a (100)-oriented face-centered cubic gold surface (Au termination above Au) was studied in DFT-r2SCAN, where its perpendicular relaxation of the outermost gold atoms away from the slab's central plane equals -0.04 angstrom.
Within DFT-r2SCAN, a (100)-oriented tetragonal S₄SeZn₅ surface in No. 119 (S4SeZn5 termination above S4SeZn5, from the bulk band edges) is found to have an E_vac − E_VBM of 6.17 eV.
The (001) surface of MgNi2O4 in I41/a (ending in 2 O over 2 Ni, from the bulk band edges) was studied in DFT-r2SCAN, where its E_vac − E_VBM equals 5.99 eV.
A Hg antisite on the Cd site in orthorhombic CdHgS₂ in No. 31 was studied in DFT-HSE06, where its (2+/0) transition level above the valence band equals 0.01 eV and its (2+/0) transition level below the conduction band equals 1.23 eV.